Simulation summary

Task: estimate the transition-state theory on rev-vdW-DF2//r2SCAN+rVV10 result for the reaction Mo(NMe2)4 → C8H23MoN4* + H* (by C-H scission; Mo(NMe2)4 = tetrakis(dimethylamido)molybdenum) on Ru(0001) (clean surface) (at a gas pressure of 10 Pa, in a 1.01 nm² simulation cell) (remark: this method missed its lab check on sticking probabilities; crowded by its periodic images).
Answer: log10 of the site-normalised net rate (s⁻¹) at 150 °C, parallel reactions not considered 4.2, log10 of the site-normalised net rate (s⁻¹) at 250 °C, parallel reactions not considered 4.1, log10 of the site-normalised net rate (s⁻¹) at 350 °C, parallel reactions not considered 4.1 and log10 of the site-normalised net rate (s⁻¹) at 450 °C, parallel reactions not considered 4.1

Q: What does transition-state theory on r2SCAN+rVV10 give for the reaction O-[C4H12NSi]* + HfCl4 → O-HfCl3* + [C4H12NSi]Cl at a full inhibitor layer of bis(dimethylamino)dimethylsilane (bound by SiMe2(NMe2)2 + H* → SiC4H12N* + C2H7N; 2.1 per nm²) on non-crystalline SiO₂ with 4.1 surface OH groups per square nanometer (at a gas pressure of 10 Pa, in a 1.45 nm² simulation cell) (remark: not checked against measurements; from a constrained structure, not a true saddle; one patch of a glass that a learned potential made; other bonds change too; the slab has a lower form; with estimated vibrations)?
A: The log10 of the site-normalised net rate (s⁻¹) at 150 °C, parallel reactions not considered is -3.8, the log10 of the site-normalised net rate (s⁻¹) at 250 °C, parallel reactions not considered is -3.2 and the log10 of the site-normalised net rate (s⁻¹) at 350 °C, parallel reactions not considered is -2.8.

Task: estimate the transition-state theory on HSE06-D3(BJ)//r2SCAN+rVV10 result for the reaction N-H* + HfCp(NMe2)3 → N-Hf(C5H5)(NMe2)2* + HNMe2 (HfCp(NMe2)3 = (cyclopentadienyl)tris(dimethylamido)hafnium) at a full inhibitor layer of trichloro(propyl)silane (bound by Si(nPr)Cl3 + H* → SiC3H7Cl2* + HCl; 2.6 per nm²), less one molecule per cell, on amorphous Si₃N₄ with 4.3×10¹⁴ cm⁻² NH₂ and 4.3×10¹⁴ cm⁻² NH (at a gas pressure of 10 Pa, in a 1.16 nm² simulation cell) (remark: not checked against measurements; its edge-sharing tetrahedra may be unusually reactive; one patch of a glass that a learned potential made; the slab has a lower form; with estimated vibrations).
Answer: log10 of the site-normalised net rate (s⁻¹) at 150 °C, parallel reactions not considered -19.8, log10 of the site-normalised net rate (s⁻¹) at 250 °C, parallel reactions not considered -17.3 and log10 of the site-normalised net rate (s⁻¹) at 350 °C, parallel reactions not considered -15.6

Q: What does transition-state theory on rev-vdW-DF2//r2SCAN+rVV10 give for the reaction [C3H7O]* + Hf(NMe2)4 → NMe2* + [C3H7O]Hf(NMe2)3 (Hf(NMe2)4 = tetrakis(dimethylamido)hafnium) at a full inhibitor layer of isopropanol (bound by iPrOH → C3H7O* + ½ H2; 4.0 per nm²), less one molecule per cell, on bare W(110) (1.48 nm² cell, gas at 10 Pa) (remark: not checked against measurements; from a constrained structure, not a true saddle; with estimated vibrations)?
A: The log10 of the site-normalised net rate (s⁻¹) at 150 °C, parallel reactions not considered is -17.2, the log10 of the site-normalised net rate (s⁻¹) at 250 °C, parallel reactions not considered is -15.2 and the log10 of the site-normalised net rate (s⁻¹) at 350 °C, parallel reactions not considered is -13.8.

Task: estimate the transition-state theory on rev-vdW-DF2//r2SCAN+rVV10 result for the reaction Ru(dmbd)(CO)2* + H2 → RuH(CO)2(dmbd·H)* on a-Al₂O₃ surface terminated by OH (7.2 nm⁻²), with Ru(dmbd)(CO)₂ chemisorbed through loss of CO from Ru(dmbd)(CO)₃ (at a gas pressure of 10 Pa, in a 1.11 nm² simulation cell) (remark: not checked against measurements; a higher saddle may lie on the way; an unconfirmed saddle; from a constrained structure, not a true saddle; one patch of a glass that a learned potential made; the product can fall back, so it assumes a further step that takes 1 s; the slab has a lower form).
Answer: log10 of the site-normalised net rate (s⁻¹) at 150 °C, parallel reactions not considered -11.2, log10 of the site-normalised net rate (s⁻¹) at 250 °C, parallel reactions not considered -10.9, log10 of the site-normalised net rate (s⁻¹) at 350 °C, parallel reactions not considered -10.8 and log10 of the site-normalised net rate (s⁻¹) at 450 °C, parallel reactions not considered -10.6

Task: estimate the transition-state theory on HSE06-D3(BJ)//r2SCAN+rVV10 result for the reaction [C6H5S]* + HfCp(NMe2)3 → NMe2* + [C6H5S]Hf(C5H5)(NMe2)2 (HfCp(NMe2)3 = (cyclopentadienyl)tris(dimethylamido)hafnium) at a full inhibitor layer of benzenethiol (bound by PhSH + OH* → C6H5S* + H2O; 4.2 per nm²) on non-crystalline HfO₂ with 6.7 surface OH groups per square nanometer (at a gas pressure of 10 Pa, in a 1.19 nm² simulation cell) (remark: not checked against measurements; a higher saddle may lie on the way; from a constrained structure, not a true saddle; one patch of a glass that a learned potential made; with estimated vibrations).
Answer: log10 of the site-normalised net rate (s⁻¹) at 150 °C, parallel reactions not considered -37.7, log10 of the site-normalised net rate (s⁻¹) at 250 °C, parallel reactions not considered -31.9 and log10 of the site-normalised net rate (s⁻¹) at 350 °C, parallel reactions not considered -27.9